Computed values

Formula; Space group; Functional; Remark; ΔE_f [eV/atom]
In2Al2As3Sb; R3m; r2SCAN; -; -0.4
SrLaCd2Si2; Pmma; r²SCAN+rVV10; doubtful: it includes the strain energy of another functional's geometry; -0.5
Y2Co5P2; P4/mmm; HSE06; doubtful: it relaxed to a cell whose proportions differ from the given one's by over 8%; -0.6
Ta2Cr3; I4/mmm; MS-B86bl; doubtful: it includes the strain energy of another functional's geometry; 0.1